Computed values

At the RPBE//rev-vdW-DF2 level, the reaction HfH(cyclo[CCHCHCHCH])(NH)* → HfH(NH)* + cyclo[CCHCHCHCH]* on Hf/N-terminated HfN(100) (remark: this method puts whole depositions too far uphill) shows a ΔE of reaction with adsorbates at infinite separation of 1.80 eV. According to DD-PBE0, interstitial hydrogen in amorphous SnO2 (remark: a learned potential made the glass; not checked against measurements; only 4 of 18 sites gave a value; in r2SCAN it would probably ionise first at some sites; a larger cell would probably lower r2SCAN's barrier at some sites) has a standard deviation over sites of the lowest single-hop barrier, charge -1, from H on metal to a hydroxyl of 0.43 eV. According to HSE06 ΔSCF on r2SCAN+rVV10 geometries, a C atom (bonded to 3 H and N; C-N 1.47 Å; one of 2 alike) of intact adsorbed Zr(NMe2)4 on F-terminated Si(100)-(2×1) (one F per dimer atom) (surface concentration Γ = 0.85 nm⁻²) (remark: its lab check passed, but had no case like this; at best metastable, as a reacted form is lower) has an EB(C 1s) (adsorbate-free surface E_vac = 0, calibrated to one experimental line) of 291.59 eV. According to r2SCAN+rVV10, the ligand transfer F* + Zn(CH3)2 → CH3* + ZnF(CH3), which hands CH3 to a top Al atom (originally bonded to 2 O and 2 F) on F-covered amorphous Al2O3 (7.2 F atoms/nm²) (surface area of 1.11 nm² per cell) (remark: this method missed its lab check on barriers; one patch of a glass that a learned potential made; the surface is metastable, as it has a lower form) has an activation energy from the adsorbed state of 0.45 eV, an ETS relative to the separated reactants of -0.18 eV and a transition-state energy relative to the adsorbed products of 0.87 eV. At the rev-vdW-DF2//r2SCAN+rVV10 level, the etch step (*NH)2(*O)Si(OH) + H2O(g) → (*NH)2Si(OH)2 + *OH (H2O breaking the Si-O back bond) on amorphous Si2N2O terminated with 1.7 NH2, 3.4 OH and 3.4 NH groups per nm² (attack on the 1.66 Å bond of the Si with pre-reaction bonds to O (1.62, 1.66 Å) and N (1.70, 1.73 Å), in a cell of 1.18 nm²) (remark: not checked against measurements; its edge-sharing tetrahedra may be unusually reactive; one patch of a glass that a learned potential made; one site of one small amorphous model; the surface is metastable, as it has a lower form) shows a product energy minus the sum of the isolated reactant energies of -0.44 eV. According to RPBE//rev-vdW-DF2, SiH4* on Si-terminated Mo3Si(110) precovered with 8.9 Si*/nm² (in-plane cell area 1.35 nm²) (remark: the same calculation in rev-vdW-DF2 missed its lab check on clean surfaces; it binds differently on the clean surface) has a coverage-induced change in adsorption energy from the clean surface (positive if weaker) of 0.96 eV. At the r2SCAN+rVV10 level, one H2 molecule in Y2O3 glass (site of lowest insertion energy in one supercell, nearest atom of the unperturbed glass 1.55 Å from its center, tightest contact H–O 2.40 Å, thermal motion neglected) (remark: a learned potential made the glass; bonds of the glass change; for the intact gas, which may also react with the glass) shows a total Bader charge of the molecule of -0.05 e, a bond length r of the molecule of 0.763 Å, a greatest distance moved by any atom of the glass of 1.91 Å, a glass-network distortion energy ΔE_dist of 0.29 eV and a strain energy remaining after removal of the gas of 0.26 eV. According to r2SCAN, interstitial H in amorphous In-Si oxide (In:Si = 14:1) (charge -1, with H bonded to In at 1.74 Å, In at 2.45 Å, and 2.35 Å from the nearest O) (remark: a learned potential made the glass; this method's wavenumbers just missed their lab check) has a largest harmonic wavenumber of the hydrogen vibrations of 1739 1/cm and a Bader charge on H of -0.39 e. According to PBEsol ΔSCF on r2SCAN+rVV10 geometries, a Hf atom (in C12H33HfN4, which has no bond to the surface; bonded to 4 N) of reacted Hf(NEtMe)4 (turned into C12H33HfN4 (with H from the slab, with no bond to the surface)) on H/Ru(0001) (1 ML, fcc hollow) (surface concentration Γ = 0.63 nm⁻²) (remark: not checked against measurements; other products may be lower; a charge-transfer final state, so the main line may lie higher; less sure for a transition metal in a compound) has a core-level Hf 4f7/2 binding-energy shift (relative to Hf bonded to 4 N in gaseous Hf(NEtMe)4, after adding the adsorbate-free surface's work function) of 1.08 eV. According to PBEsol on rescaled r2SCAN geometries, a freestanding 2.4 nm thick membrane with (111) surface orientation, made of Al2Sc in #227 (21-atomic-layer slab, Al-terminated on both sides, unrelaxed spacing of 1.64 Å to the subsurface Sc layer) (remark: not checked against measurements) has a formation energy per atom relative to the bulk compound at 0 K (chemical potential of excess atoms taken from aluminum metal) of 0.100 eV/atom and an excess energy per unit nominal surface area at 0 K with metallic aluminum as the reference for surplus atoms of 1.07 J/m². According to DD-PBE0 on HSE06 geometries, the complex formed by an As atom occupying a Si lattice site and a F atom occupying a C lattice site in 4H-SiC (4H polytype, charge +1, spin 1/2, on the hexagonal site of Si and the quasi-cubic site of C, about C1 symmetry, nucleus: Si with 4 C at 1.88 to 1.89 Å, 2.94 Å from the atom with the most spin) has an atomic spin population (Voronoi partitioning) of 0.027 electrons. According to B3LYP-D4/C-PCM with no outer waters, the uncharged aqueous species [NbO(HSO4)(SO4)(H2O)3] (pentagonal bipyramidal, singlet, ligand bound by 3 sulfuryl O, protonated at sulfuryl O; ligand, in any protonation state: sulfate) has a harmonic wavenumber of the highest-frequency mode of 3780 1/cm. According to r2SCAN, an interstitial metal atom, Cs, in a-SiN:H with hydrogen concentration of 20 at.% (charge state q = +1, arithmetic mean over cells) (remark: the glass is a bond-switching model) has a transition-state strain energy of the glass matrix for migration of 2.98 eV. At the RPBE ΔSCF on r2SCAN+rVV10 geometries level, a C atom (bonded to 3 H and C; one of 2 alike) of intact adsorbed AlMe2(OiPr) on clean Al(111) (surface concentration Γ = 0.91 nm⁻²) (remark: not checked against measurements; the hole is probably overscreened in this small cell) shows a core-level C 1s binding-energy shift (relative to C bonded to 3 H and C in gaseous AlMe2(OiPr), after adding the adsorbate-free surface's work function) of -0.95 eV. According to DD-r2SCAN, the complex formed by a S atom occupying a N lattice site and an Al vacancy in AlN (total magnetic moment 2 μB for q = 0 and 1 μB for q = -1, metastable configuration at q = -1) (remark: from an extrapolated curve; such barriers missed their lab check, and real ones can be far lower) has a classical activation energy for hole capture at charge -1, from the CC diagram of 1.06 eV. At the harmonic transition-state theory on r2SCAN+rVV10//rev-vdW-DF2 level, the reaction Ir(acac)(CO)2* + H* → Ir(CO)2* + Hacac* on Ir(100) (Hacac: acetylacetone (enol), acac: acetylacetonate) (remark: the same calculation in rev-vdW-DF2 missed its lab check on barriers; the saddle is only one stage's, and another may be higher; DFT didn't follow the whole path) shows a log10 of the site-normalized forward rate constant in s⁻¹ at unit coverages, 200 °C of 2.5, a log10 of the site-normalized forward rate constant in s⁻¹ at unit coverages, 300 °C of 4.4, a log10 of the site-normalized forward rate constant in s⁻¹ at unit coverages, 400 °C of 5.8 and a log10(k_rev/s⁻¹) at 300 °C, per site at unit coverages of 1.8.